DFT results

With GGA-PBEsol, we obtain for Co2CuIr2PtSi6 (Pm) (remark: doubtful: the cells may differ in a second way, such as a distortion that only some of them made, so their differences needn't come from the stated change) an electronic density of states near the Fermi level (within about 0.4 eV) of 0.369 states/eV per atom.

Calculations on Bi2CdK2Rb2 (R-3m) (-1% (10-10) biaxial strain) with r²SCAN yield an average volume per atom of 48.7 Å^3/atom.

With HSE, we obtain for Al3AsB4N6 (R3m) (remark: doubtful: it includes the strain energy of another functional's geometry) an enthalpy of formation of -0.78 eV/atom.

Calculations on AsIrNd (I41md) (in the unit cell of NdIrP) with HSE yield an electronic density of states near the Fermi level (within about 0.2 eV) of 0.400 states/eV per atom, a spin polarization P close to the Fermi level of 3.07 % and a largest atomic spin magnetic moment of 2.875 Bohr magnetons.

Calculations on Pb3O4 (Pbam) (at 3 GPa) with HISS yield a calculated Eg^dir of 2.654 eV and a mh* (harmonic average over directions) of 0.420 m_e.

Calculations on Al2GaLaZn (I4mm) with optB86b-vdW (remark: doubtful: it includes the strain energy of another functional's geometry) yield an enthalpy of formation of -0.52 eV/atom.

Calculations on GaSiO3 (P-31m) with MACE-MPA-0 (machine-learned potential) yield an average volume per atom of 11.8 Å^3/atom.

Calculations on C16H4F6P2Se2 (P-1) with HSE06+D3(BJ) yield a calculated Eg^dir of 2.169 eV, a mh* (harmonic average over directions) of 2.187 m_e, a G_VRH of 6.12 GPa, a polycrystalline Young's modulus (Hill) of 15.62 GPa and a Poisson's ratio νH in the Hill approximation of 0.276.

Calculations on Au3Co2Ti3 (P-62m) (8 GPa) with r²SCAN yield an electronic density of states near the Fermi level (within about 0.2 eV) of 0.676 states/eV per atom.

With HISS, we obtain for Ba6Bi3N2 (I4/mmm) (under uniaxial strain of -1% in the [110] direction) (remark: doubtful: it relaxed to a cell whose proportions differ from the given one's by over 8%) a calculated VBM–CBM gap of 0.00 eV.

Calculations on Fe2Ni7 (P-31m) with MACE-MPA-0 (machine-learned potential) yield an average volume per atom of 11.2 Å^3/atom.

Calculations on Al7NiPt4Rh2 (C2/m) with r²SCAN yield a mean first-shell distance at the Pt site of 2.754 angstrom.